Computed values

Al2Na2As3 in #14, (010) biaxial strain, ε = -1.2% by DFT (LDA) -> computed minimum direct band gap 1.155 eV